Simulation summary

Task: estimate the PBEsol on rescaled r2SCAN geometries result for cleavage through a sheet of La on Ir sites in the (111) plane of Ir (space group Fm-3m) (3.91 La per nm² or 1 per 4 primitive cells of the plane, neutral cell, cut between atomic planes 2.22 Å apart) (remark: the same calculation in r2SCAN missed its lab check; may be of another magnetic state).
Answer: change in the relaxed work of separation per La atom (its segregation energy from the crystal to the new surface, negative if it embrittles) -3.99 eV and relative change in the relaxed work of separation (from the pure crystal's) -47.2 %